* amorphous In-Ga oxide (In:Ga = 1:5), O atom (neighbours Ga at 1.86 Å (which has 5 O), Ga at 1.87 Å (4 O), In at 2.22 Å (6 O)), defect-free, quenched sample 6, 1 eV broadening, energy scale calibrated to ZnO's measured peak: r²SCAN with half a core hole (remark: such values missed their lab check; a learned potential made the glass) O K-edge absorption onset at a cross section of 0.25 Mb 532.68 eV, O K-edge XAS centroid (528–548 eV) 539.08 eV, O K-edge XAS peak position (1st of 4 peaks) 535.0 eV, hν at the 2nd of 4 O K-edge absorption maxima 538.6 eV, E_peak (O K-edge absorption, peak 3 of 4) 544.9 eV, E_peak (O K-edge XAS, peak 4 of 4) 547.0 eV
* non-crystalline InGaZnO4 formed by cooling at 270 kelvin per picosecond, O atom (neighbours In at 2.05 Å (which has 5 O), Zn at 2.09 Å (5 O), In at 2.11 Å (5 O), In at 2.45 Å (6 O)), sample 6, generated by quenching, no defect introduced, smeared by 1 eV, energy axis anchored to the peak position measured for ZnO: LAK with a full core hole on r²SCAN geometries (remark: such values missed their lab check; a learned potential made the glass) O K-edge absorption onset at a cross section of 0.25 Mb 531.49 eV, O K-edge XAS centroid (528–548 eV) 538.29 eV, O K-edge XAS peak position (1st of 3 peaks) 532.8 eV, hν at the 2nd of 3 O K-edge absorption maxima 534.8 eV, E_peak (O K-edge absorption, peak 3 of 3) 539.7 eV
* amorphous In-Ga-Zn-O (In:Ga:Zn = 1:3:6), random O atom, without defects: LAK with a full core hole on r²SCAN geometries (remark: such values missed their lab check; a learned potential made the glass) mean E_onset at the O K edge (9 sites bonded to 1 Ga + 2 Zn, threshold 0.25 Mb, broadening 1 eV, calibrated to expt. ZnO peak) 532.17 eV, mean E_onset at the O K edge (9 sites bonded to 1 Ga + 3 Zn, threshold 0.25 Mb, broadening 1 eV, calibrated to expt. ZnO peak) 532.43 eV, mean E_onset at the O K edge (3 sites bonded to 1 In + 2 Ga, threshold 0.25 Mb, broadening 1 eV, calibrated to expt. ZnO peak) 532.56 eV, site-averaged O K-edge XANES onset energy (6 sites with 1 In, 1 Ga, and 1 Zn nearest neighbors, 0.25 Mb cross-section criterion, 1 eV broadening, energy scale aligned with the measured ZnO peak) 532.02 eV, site-averaged O K-edge XANES onset energy (7 sites with 1 In, 1 Ga, and 2 Zn nearest neighbors, 0.25 Mb cross-section criterion, 1 eV broadening, energy scale aligned with the measured ZnO peak) 531.98 eV, mean E_onset at the O K edge (3 sites bonded to 1 In + 2 Zn, threshold 0.25 Mb, broadening 1 eV, calibrated to expt. ZnO peak) 531.46 eV
* a-In2O3, O atom (of a hydroxyl; neighbours In at 2.17 Å (which has 6 O), In at 2.21 Å (5 O), In at 2.38 Å (6 O); H at 0.971 Å; 0.97 Å from the defect) at interstitial H (charge +1; as a hydroxyl; nearest metals In at 2.7 Å, In at 2.7 Å, In at 2.7 Å, In at 3.2 Å and In at 3.8 Å), broadened by 1 eV, energy scale aligned to the experimental peak of ZnO: r²SCAN with a full core hole (remark: such values missed their lab check; a learned potential made the glass; the structure isn't a minimum in HSE06) O K-edge absorption onset at a cross section of 0.25 Mb 533.64 eV, O K-edge XAS centroid (528–548 eV) 539.28 eV, O K-edge XAS peak position (1st of 3 peaks) 535.7 eV, hν at the 2nd of 3 O K-edge absorption maxima 539.3 eV, E_peak (O K-edge absorption, peak 3 of 3) 544.4 eV
* amorphous In-Zn-O with In:Zn = 1:1, O atom (of a hydroxyl; neighbours Zn at 2.06 Å (which has 5 O), Zn at 2.14 Å (6 O), In at 2.18 Å (6 O); H at 0.972 Å; 0.97 Å from the defect) at interstitial H (charge +1; as a hydroxyl; nearest metals Zn at 2.5 Å, Zn at 2.5 Å, Zn at 2.5 Å, In at 2.7 Å and In at 2.8 Å), broadened by 1 eV, energy scale aligned to the experimental peak of ZnO: LAK with a full core hole on r²SCAN geometries (remark: such values missed their lab check; a learned potential made the glass; includes a lasting rearrangement of the glass) O K-edge absorption onset at a cross section of 0.25 Mb 533.62 eV, O K-edge XAS centroid (528–548 eV) 539.48 eV, O K-edge absorption peak energy (single peak) 537.0 eV
* amorphous In-Ga-Zn oxide (In:Ga:Zn = 1:2:1), O atom (neighbours In at 2.10 Å (which has 5 O), In at 2.14 Å (6 O), In at 2.19 Å (6 O), In at 2.23 Å (6 O)), defect-free, quenched sample 5, 1 eV broadening, energy scale calibrated to ZnO's measured peak: r²SCAN with a full core hole (remark: such values missed their lab check; a learned potential made the glass) O K-edge absorption onset at a cross section of 0.25 Mb 531.80 eV, O K-edge XAS centroid (528–548 eV) 538.21 eV, O K-edge XAS peak position (1st of 3 peaks) 533.9 eV, hν at the 2nd of 3 O K-edge absorption maxima 537.2 eV, E_peak (O K-edge absorption, peak 3 of 3) 539.4 eV
* amorphous Ga-Zn-O with Ga:Zn = 2:1, O atom (neighbours Ga at 1.81 Å (which has 4 O), Ga at 1.86 Å (5 O), Zn at 2.00 Å (4 O)), sample 1, generated by quenching, no defect introduced, smeared by 1 eV, energy axis anchored to the peak position measured for ZnO: r²SCAN with a full core hole (remark: such values missed their lab check; a learned potential made the glass) O K-edge absorption onset at a cross section of 0.25 Mb 532.51 eV, O K-edge XAS centroid (528–548 eV) 539.10 eV, O K-edge XAS peak position (1st of 3 peaks) 534.8 eV, hν at the 2nd of 3 O K-edge absorption maxima 539.5 eV, E_peak (O K-edge absorption, peak 3 of 3) 543.7 eV
* amorphous Ga-Zn-O with Ga:Zn = 5:1, O atom (neighbours Ga at 1.83 Å (which has 4 O), Ga at 1.87 Å (5 O), Zn at 2.07 Å (5 O)), sample 2, generated by quenching, no defect introduced, smeared by 1 eV, energy axis anchored to the peak position measured for ZnO: LAK with a full core hole on r²SCAN geometries (remark: such values missed their lab check; a learned potential made the glass) O K-edge absorption onset at a cross section of 0.25 Mb 532.68 eV, O K-edge XAS centroid (528–548 eV) 538.56 eV, O K-edge XAS peak position (1st of 2 peaks) 535.0 eV, hν at the 2nd of 2 O K-edge absorption maxima 537.4 eV
* amorphous Ga-Zn oxide (Ga:Zn = 1:5), O atom (neighbours Ga at 1.88 Å (which has 4 O), Zn at 1.95 Å (4 O), Zn at 1.99 Å (4 O), Zn at 2.01 Å (5 O)), defect-free, quenched sample 3, 1 eV broadening, energy scale calibrated to ZnO's measured peak: LAK with a full core hole on r²SCAN geometries (remark: such values missed their lab check; a learned potential made the glass) O K-edge absorption onset at a cross section of 0.25 Mb 532.52 eV, O K-edge XAS centroid (528–548 eV) 539.10 eV, O K-edge XAS peak position (1st of 3 peaks) 534.4 eV, hν at the 2nd of 3 O K-edge absorption maxima 538.0 eV, E_peak (O K-edge absorption, peak 3 of 3) 544.7 eV
* amorphous In-Zn-O with In:Zn = 2:1, O atom (neighbours In at 2.21 Å (which has 5 O), In at 2.29 Å (5 O), In at 2.31 Å (5 O), In at 2.39 Å (5 O); 1.84 Å from the defect) at an O vacancy (charge +2; the missing O was bonded to 4 In and 1 Zn; nearest metals In at 2.3 Å, In at 2.3 Å, Zn at 2.4 Å, In at 2.4 Å and In at 2.5 Å), broadened by 1 eV, energy scale aligned to the experimental peak of ZnO: r²SCAN with a full core hole (remark: such values missed their lab check; a learned potential made the glass) O K-edge absorption onset at a cross section of 0.25 Mb 531.09 eV, O K-edge XAS centroid (528–548 eV) 537.82 eV, O K-edge XAS peak position (1st of 3 peaks) 532.3 eV, hν at the 2nd of 3 O K-edge absorption maxima 537.6 eV, E_peak (O K-edge absorption, peak 3 of 3) 543.0 eV
* amorphous In-Ga-Zn-O (In:Ga:Zn = 1:1:2), O atom (neighbours Zn at 1.88 Å (which has 3 O), In at 2.12 Å (5 O), In at 2.19 Å (5 O); 2.44 Å from the defect) at an O vacancy (charge +2; the missing O was bonded to 1 In and 3 Zn; nearest metals In at 2.1 Å, Zn at 2.3 Å, Zn at 2.5 Å, Zn at 2.8 Å and Ga at 3.4 Å), broadened by 1 eV, energy scale aligned to the experimental peak of ZnO: r²SCAN with a full core hole (remark: such values missed their lab check; a learned potential made the glass) O K-edge absorption onset at a cross section of 0.25 Mb 531.01 eV, O K-edge XAS centroid (528–548 eV) 538.23 eV, O K-edge XAS peak position (1st of 3 peaks) 532.1 eV, hν at the 2nd of 3 O K-edge absorption maxima 536.5 eV, E_peak (O K-edge absorption, peak 3 of 3) 540.2 eV
* a-Ga2O3, O atom (neighbours Ga at 1.81 Å (which has 4 O), Ga at 1.86 Å (5 O), Ga at 2.08 Å (4 O); 2.18 Å from the defect) at an O vacancy (charge 0; the missing O was bonded to 3 Ga; nearest metals Ga at 1.4 Å, Ga at 1.7 Å, Ga at 2.3 Å, Ga at 3.0 Å and Ga at 3.6 Å), broadened by 1 eV, energy scale aligned to the experimental peak of ZnO: r²SCAN with half a core hole (remark: such values missed their lab check; a learned potential made the glass) O K-edge absorption onset at a cross section of 0.25 Mb 532.04 eV, O K-edge XAS centroid (528–548 eV) 539.18 eV, O K-edge XAS peak position (1st of 3 peaks) 535.2 eV, hν at the 2nd of 3 O K-edge absorption maxima 538.7 eV, E_peak (O K-edge absorption, peak 3 of 3) 545.2 eV